DFT results

Calculations on Na₂NbO₆Ta in P4/mmm with mBJ yield a computed band gap of 2.49 eV.
With DFT-PBEsol, we obtain for NiPtZr₂ in Amm2 (biaxially strained by -0.75% in the (001) plane) a volume of 17.4 Å³ per atom.